DFT results

ordered Mg0.5Hg0.25Zn0.25Te (P3m1); PBEsol+D3(BJ); enthalpy of formation -0.45 eV atom⁻¹
Be3CdS2Te2 (Pm); PET-MAD-S 1.6 (machine-learned potential); isotropic shear modulus μ (Hill approximation) 32.52 GPa; aggregate Young's modulus Y (VRH) 83.12 GPa; Poisson's ratio νH in the Hill approximation 0.278; speed of sound (longitudinal, polycrystalline) 4.832 km/s; transverse sound velocity vt of the polycrystalline aggregate 2.680 km/s; Debye temperature (elastic) 322.0 K